DFT results

Si, In interstitial defect, in the lowest-energy configuration along its migration path
functional: r2SCAN
remark: a rival form or path lies close; this method missed its lab check
lowest principal elastic dipole moment at charge +1 and EF = Ev (positive sign: defect expands the lattice): 9.4 eV
intermediate principal value of the elastic dipole tensor (positive = expansive) for charge state +1, Fermi level at the VBM: 9.4 eV
P_max(q = +1, EF = E_VBM), largest eigenvalue of the elastic dipole tensor (positive = expansion): 19.0 eV

monoclinic HfO2 (P21/c), Sn on Hf's site next to a vacancy of O, in its lowest form at each charge
functional: HSE06
remark: not checked against measurements
lowest principal elastic dipole moment at charge +2 and EF = Ev (positive sign: defect expands the lattice): -5.8 eV
intermediate principal value of the elastic dipole tensor (positive = expansive) for charge state +2, Fermi level at the VBM: 2.6 eV
P_max(q = +2, EF = E_VBM), largest eigenvalue of the elastic dipole tensor (positive = expansion): 4.5 eV

α-Al2O3, Sc-on-Al substitution next to a vacancy on the Al sublattice, in the lowest-energy configuration along its migration path
functional: HSE06
remark: a rival form or path lies close; not checked against measurements
lowest principal elastic dipole moment at charge -3 and EF = Ev (positive sign: defect expands the lattice): 3.8 eV
intermediate principal value of the elastic dipole tensor (positive = expansive) for charge state -3, Fermi level at the VBM: 32.8 eV
P_max(q = -3, EF = E_VBM), largest eigenvalue of the elastic dipole tensor (positive = expansion): 32.8 eV

ordered Hf0.5Zr0.5O2 (Pc, No. 7), F-on-O substitution next to a H interstitial defect, ordered alloy, ground-state structure in each charge state
functional: HSE06
remark: not checked against measurements
lowest principal elastic dipole moment at charge -2 and EF = Ev (positive sign: defect expands the lattice): 0.1 eV
intermediate principal value of the elastic dipole tensor (positive = expansive) for charge state -2, Fermi level at the VBM: 9.9 eV
P_max(q = -2, EF = E_VBM), largest eigenvalue of the elastic dipole tensor (positive = expansion): 18.8 eV